otherwise adsorbate-free Si(001)-(2×1), reaction PH2* → PH* + H* (decomposition of an adsorbed fragment; the group's H moves to a surface Si atom that is three or more bonds from its site, and its P atom bonds to a surface Si atom that is bonded to its site) at neighbouring atoms of two dimers in one row (Si-PH2 and Si-H), cell cross-section 2.36 nm² parallel to the surface by rev-vdW-DF2//r2SCAN+rVV10 (remark: not checked against measurements; a state with two lone dangling bonds may have a lower, spin-polarized form; the reference surface isn't in its lowest form) -> reaction energy -1.15 eV
the reaction CHC(CH)N* → CHCCH* + N* on Si-terminated CoSi2(111) precovered with 16.1 Si per nm², 1.12 nm² cell by optB88-vdW//rev-vdW-DF2 (remark: not checked against measurements; the surface itself rearranges; the products may have a lower form, or attract) -> reaction energy at infinite separation of the adsorbed species -0.43 eV
SiH2Cl_ads → SiHCl_ads + H_ads on silicon-terminated TiSi2(111) with the C54 structure by r2SCAN+rVV10//rev-vdW-DF2 (remark: not checked against measurements) -> reaction energy at infinite separation of the adsorbed species -0.31 eV
amorphous Al2O3 with 7.2 OH per 100 Å² of surface, reaction C2H3O2* + H* → AcOH at a full inhibitor layer of acetic acid (bound by AcOH + OH* → C2H3O2* + H2O; 5.4 per nm²), cell footprint 1.11 nm² by ωB97M-V//r2SCAN+rVV10 (remark: r2SCAN+rVV10 missed its lab check on layers' densities and losses; one patch of a glass that a learned potential made; other bonds change too; the slab has a lower form) -> ΔE_r (gaseous product desorbed) 1.86 eV, E_des of the gaseous product 0.52 eV
bare (10-10) facet of AlN, etch step *NH2 + *NH → *N + NH3(g) (NH3 forming from NH2 and a neighbouring NH; once the site has reacted with 3 HCl), simulation cell with a 0.93 nm² cross-section parallel to the surface by HSE06-D3(BJ)//r2SCAN+rVV10 (remark: not checked against measurements; other bonds change too; the initial surface may have a lower form) -> ΔE of reaction to fully separated products, at the best site located 3.57 eV
bare molybdenum(110), reaction [O]* + Mo(NtBu)2(NMe2)2 → NMe2* + [O]Mo(NtBu)2(NMe2) (Mo(NtBu)2(NMe2)2 = bis(tert-butylimido)bis(dimethylamido)molybdenum) at a full inhibitor layer of acetic acid (bound by AcOH → C2H3O* + O* + ½ H2; 3.9 per nm²), cell footprint 1.54 nm² by optB88-vdW//r2SCAN+rVV10 (remark: not checked against measurements) -> overall energy change of reaction from isolated reactants to isolated products 2.58 eV
loss of one N(CH3)2 ligand from Ti(N(CH3)2)Cl2* to form TiCl2* and N(CH3)2* on aluminum-terminated Al3Ti(110) by optB88-vdW//rev-vdW-DF2 (remark: this method puts whole depositions too far uphill) -> reaction energy at infinite separation of the adsorbed species 0.19 eV
SiOCH model surface of methylated a-SiO2 (2.8 Si-CH3/nm², 1.4 OH/nm²), reaction O-H* + Ru(EtCp)(dmpd) → O-Ru(EtCp)* + Hdmpd (Ru(EtCp)(dmpd) = (2,4-dimethylpentadienyl)(ethylcyclopentadienyl)ruthenium) at a full inhibitor layer of butylphosphonic acid (bound by BuPO3H2 + OH* → PC4H10O3* + H2O; 0.7 per nm²), cell footprint 1.45 nm² by optB88-vdW//r2SCAN+rVV10 (remark: not checked against measurements; one patch of a glass that a learned potential made; the slab may have a lower form) -> ΔE_rxn (separated reactants → adsorbed products) -0.03 eV, overall energy change of reaction from isolated reactants to isolated products 1.38 eV
reaction Rh(CH3C(O)CHC(CH2)O)(acac)2* → Rh(acac)2* + CH3C(O)CHC(CH2)O* on Si-terminated MnP-type RhSi(011) (axes b < a < c), acac: acetylacetonate by r2SCAN+rVV10//rev-vdW-DF2 (remark: this method puts whole depositions too far uphill) -> reaction energy at infinite separation of the adsorbed species -1.50 eV
N2H4(ads) → 2 NH2(ads) on Rh(111) by optB88-vdW//rev-vdW-DF2 (remark: not checked against measurements) -> reaction energy at infinite separation of the adsorbed species -1.33 eV
TiN (100), bare, reaction Ru(EtCp)2 → C14H17Ru* + H* (by C-H scission, on the surface's metal atoms; Ru(EtCp)2 = bis(ethylcyclopentadienyl)ruthenium) at a full inhibitor layer of trimethoxy(phenyl)silane (bound by SiPh(OMe)3 → SiC8H11O2* + CH3O*; 1.1 per nm²), less one molecule per cell,, cell footprint 1.78 nm² by rev-vdW-DF2//r2SCAN+rVV10 (remark: not checked against measurements; other bonds change too) -> ΔE_rxn (separated reactants → adsorbed products) -0.07 eV
splitting of Ru(CH2CHCHCH2)(CO)2* into co-products Ru(CO)2* and CH2CHCHCH2* on the (0001) face of ruthenium by RPBE//rev-vdW-DF2 (remark: this method puts whole depositions too far uphill) -> reaction energy at infinite separation of the adsorbed species 0.14 eV